Ru$_{4}$CaLiAs$_{4}$ (space group No. 99)
functional: DFT-r2SCAN
formation energy: -0.43 eV per atom